1. monoclinic P21/c ZrO₂ co-doped with Ga (3.12%) and V (3.12%) on the cation sublattice, σ = 0, single SQS configuration, Zr₃₀GaVO₆₄: r²SCAN (remark: not checked against measurements) calculated bandgap energy (counting any defect levels) 2.2 eV
2. AlN with dual cation substitution by Be (4.17%) and Zr (4.17%) in the layered-hexagonal (h-BN-type) phase, layers held planar, σ = 0, single SQS configuration, Al₄₄Be₂Zr₂N₄₈: HSE06 on r2SCAN+rVV10 geometries (remark: this method missed its lab check) calculated bandgap energy (counting any defect levels) 3.9 eV
3. polar Pca2₁ phase of Hf₀.₅Zr₀.₅O₂ with 3.12 cat.% Ba and compensating vacancies on 1.56% of O sites, (111) film, -2% biaxial strain, Zr₁₆Hf₁₅BaO₆₃ SQS cell, homogeneous polarization switching via Pbcm with O crossing the cation planes: HSE06 on r2SCAN+rVV10 geometries calculated bandgap energy (at the transition state) 5.2 eV
4. perovskite-type CaTiO₃ with 2 Na on the Ca sublattice and 1 vacancy on the O sublattice per 8 formula units, most stable configuration found, fully relaxed cell, P1 symmetry: GGA-PBEsol (remark: not checked against measurements) calculated bandgap energy 2.4 eV